Simulation summary

Pb substituting for Au in Ag3AuSe2 (I4132) (1 in 4) was studied in DFT (PBEsol), where its ΔE_sub equals 0.74 eV.

Carbon at the germanium position in thortveitite-type Sc2Ge2O7 (substitution level 1/6) was studied in MS0 (remark: doubtful: it includes the strain energy of another functional's geometry), where its ΔE_sub equals 3.44 eV.

Sb substituting for Bi in Au6Sn2Bi (C2/c) (1 in 4) was studied in MACE-MPA-0 (machine-learned potential), where its ΔE_sub equals 0.10 eV.

Aluminum at the zinc position in Ga2ZnO4 (Imma) (substitution level 1/4) was studied in r2SCAN-L (remark: doubtful: it includes the strain energy of another functional's geometry), where its ΔE_sub equals -2.51 eV.

Niobium at the zirconium position in ordered Hf0.5Zr0.5Sb0.5As0.5 (P63mc) (substitution level 1/8) was studied in r2SCAN+SOC (remark: doubtful: it includes the strain energy of another functional's geometry), where its ΔE_sub equals 1.58 eV.

Within r2SCAN meta-GGA, sodium at the lead position (site 4 of 4) in Sn3Pb4Se2Te5 (Cm) (substitution level 1/12) is found to have a ΔE_sub of -0.84 eV.

Within DFT (PBEsol), lithium at the zinc position in PtZnLa2O6 (C2/m) (substitution level 1/4) is found to have a ΔE_sub of -0.55 eV.

Within DFT (PBEsol), Sb substituting for Ta in LaTa4O12 (Im-3m) (1 in 8) is found to have a ΔE_sub of 5.46 eV.

Palladium at the nickel position in NiPt3La4 (Pmm2) (substitution level 1/4) was studied in r2SCAN meta-GGA, where its ΔE_sub equals -1.25 eV.

Within DFT (PBEsol), titanium at the niobium position in Cr3Si-type AlNb3 (substitution level 1/24) is found to have a ΔE_sub of -0.12 eV.

Within r2SCAN+D3(BJ)-ATM, beryllium at the aluminum position (next to 1 N) in Al6C3N2 (R-3m) (substitution level 1/24) is found to have a ΔE_sub of -0.02 eV.

Barium at the strontium position in Pd4SrSi (Pmma) (substitution level 1/4) was studied in MACE-MPA-0 (machine-learned potential), where its ΔE_sub equals 0.43 eV.

Zinc at the calcium position in β-Ca3N2 (substitution level 1/18) was studied in DFT (PBEsol), where its ΔE_sub equals 1.44 eV.

Within vdW-DF2, selenium at the tellurium position (site 1 of 3) in ordered Cd0.5Hg0.5S0.25Te0.75 (Pmm2) (substitution level 1/12) (remark: doubtful: it includes the strain energy of another functional's geometry) is found to have a ΔE_sub of -0.20 eV.

Within r2SCAN+D3(BJ), silver at the strontium position in ordered SrZr0.5Ti0.5O3 (C2/m) (substitution level 1/6) is found to have a ΔE_sub of 7.87 eV.

Within optPBE-vdW, zinc at the lithium position in MnLiO2 (Fddd) (substitution level 1/8) (remark: doubtful: it includes the strain energy of another functional's geometry) is found to have a ΔE_sub of 2.86 eV.

Gallium at the zinc position (site 2 of 2) in Zn3BeO4 (Pmn21) (substitution level 1/12) was studied in SevenNet-l3i5 (machine-learned potential), where its ΔE_sub equals 0.00 eV.

Within r2SCAN meta-GGA, bromine at the polonium position in MgSr2PoO6 (C2/m) (substitution level 1/4) is found to have a ΔE_sub of 5.31 eV.

Within DFT (PBEsol), cobalt at the platinum position in Ni9Pt2Fe (P4/mmm) (substitution level 1/8) is found to have a ΔE_sub of 0.36 eV.

Cadmium at the chromium position in TaCr3Cu2S8 (R-3m) (substitution level 1/6) was studied in BEEF-vdW (remark: not the ground state; doubtful: it includes the strain energy of another functional's geometry), where its ΔE_sub equals 1.71 eV.

Silver at the palladium position in Cu2Pd6B (Fm-3m) (substitution level 1/24) was studied in r2SCAN meta-GGA (remark: doubtful), where its ΔE_sub equals 0.46 eV.

Within SCAN, osmium at the iron position in Al5FeSc (P4/mmm) (substitution level 1/4) (remark: doubtful: it includes the strain energy of another functional's geometry) is found to have a ΔE_sub of -1.00 eV.

Co substituting for Ni in NiBiTe (Pmn21) (1 in 8) was studied in r2SCAN meta-GGA, where its ΔE_sub equals 0.42 eV.

Sn substituting for Ni in Ba3NiO4 (R-3c) (1 in 4) was studied in r2SCAN meta-GGA, where its ΔE_sub equals -0.56 eV.

Within DFT-LDA, carbon at the nitrogen position (site 3 of 3) in Ga2NAs (Pm) (substitution level 1/6) (remark: doubtful: it includes the strain energy of another functional's geometry) is found to have a ΔE_sub of 1.87 eV.

Tin at the cobalt position in Co3Si (P63/mmc) (substitution level 1/18) was studied in HSE06 hybrid DFT, where its ΔE_sub equals 1.00 eV.

Cadmium at the gallium position (site 4 of 4) in ordered In0.125Ga0.5Al0.375Sb (R3m) (substitution level 1/16) was studied in HSE06 hybrid DFT, where its ΔE_sub equals 0.90 eV.

Within r2SCAN+rVV10, cadmium at the indium position in In2GeSiO7 (Cm) (substitution level 1/6) (remark: doubtful: it includes the strain energy of another functional's geometry) is found to have a ΔE_sub of 3.44 eV.

Germanium at the cobalt position in L12 Co3Ti (substitution level 1/24) was studied in r2SCAN meta-GGA (remark: doubtful: the cells may differ in a second way, such as a distortion that only some of them made, so their differences needn't come from the stated change), where its ΔE_sub equals -0.49 eV.

Within DFT-LDA, antimony at the phosphorus position (site 4 of 8) in ordered In0.75Ga0.25P (R3m) (substitution level 1/24) (remark: doubtful: it includes the strain energy of another functional's geometry) is found to have a ΔE_sub of 0.70 eV.

Nb substituting for W (next to 2 Ge and 8 Si) in WMoGeSi3 (P4/mmm) (1 in 8) was studied in DFT (PBEsol), where its ΔE_sub equals -0.67 eV.

Silicon at the aluminum position (next to 9 Al and 3 Mo) in Al5Mo (R-3c) (substitution level 1/40) was studied in HSE06 hybrid DFT, where its ΔE_sub equals 0.77 eV.